Computed values

optB88-vdW run on Cs₃Rb₃Cl₂Br₄ (space group #5) finished: energy of mixing from Cs3ClBr2 and Rb3ClBr2 in the Immm structure = 4.669 meV/atom